1. Cu9AlIn2 in Immm, orthorhombic: PET-OMat-S (machine-learned potential) cell volume per atom 14 A^3/atom
2. CsSmS2 in R-3m, rhombohedral: PBEsol cell volume per atom 29 A^3/atom
3. KUO3 in Pm-3m: PBEsol+U cell volume per atom 16 A^3/atom
4. CsYSnCl6 in P312, trigonal: PBEsol cell volume per atom 37 A^3/atom